DFT results

At the HSE12s level, the (11-20) surface of Cr3N (P6_322) (6.9 Å thick layer) shows a work function of 3.73 eV.
According to r2SCAN+SOC, Mg replacing Ag (Mg_Ag) in IrAgCu6 (P4/mmm) (1 out of 4) has a density of states within about 0.4 eV of the Fermi level of 0.530 states/eV per atom.
According to vdW-DF-cx, a neutral H interstitial in VO (P4/nmm) (32-atom cell) (remark: doubtful: the cells may differ in a second way, such as a distortion that only some of them made, so their differences needn't come from the stated change) has a density of states within about 0.4 eV of the Fermi level of 0.452 states/eV per atom.
At the B3PW91 level, Gd replacing La (Gd_La) in orthorhombic lanthanum orthotantalate (1 out of 4) shows a calculated widest gap near the Fermi level of 5.106 eV, a calculated gap between filled and empty levels of 5.106 eV, a net spin moment of the cell of 7 μB and a largest spin moment on one atom of 6.832 μB.
According to rVV10, a sheet of NbMo2Se4Te2 (Cm) (1 layer) has a work function of 5.20 eV.
According to r2SCAN meta-GGA, the (10-10) surface of Be2Ru (P6_3/mmc) (7.5 Å thick layer) has a surface energy of 3.07 J/m2.
According to HSE12s+SOC, the (001) surface of RbSbO2 (C2/c) (9.3 Å thick layer) has an ionization energy of 4.99 eV.
According to HISS, the (11-20) surface of Ta3AsP2 (P-6m2) (9.9 Å thick layer) (remark: doubtful: it includes the strain energy of another functional's geometry) has a surface energy of 2.73 J/m2.